DFT results

| Crystal | Symmetry | System | Functional | Calculated smallest direct gap [eV] |
|---|---|---|---|---|
| MgLu2O4 | I4/mmm | on the lattice of MgLa2O4 | DFT (PBE) | 2.611 |
| AgYSTe | Pmm2 | +1% biaxial strain in the (001) plane | DFT (PBEsol) | 0.583 |
| Sc2InAl2N5 | R-3m | - | DFT (PBEsol) | 2.250 |
| ZnPbSeTe | R3m | - | HSE06@PBE | 1.929 |